First-principles data

* monoclinic HfO2 (P21/c), In on Hf's site next to a vacancy of O, charge -2, spin 1/2, on the O site with 3 Hf at a mean 2.08 Å, about C1 symmetry, nucleus: Hf with 7 O at 2.08 to 2.23 Å, 3.33 Å from the atom with the most spin: r2SCAN on HSE06 geometries (remark: hardly checked against measurements for such a metal; the orbital term is left out, and may be large; the isotropic part lacks core polarization) ¹⁷⁷Hf Fermi contact hyperfine interaction -18.3 MHz, ¹⁷⁷Hf anisotropic hyperfine parameter b (A∥ = a + 2b) 3.05 MHz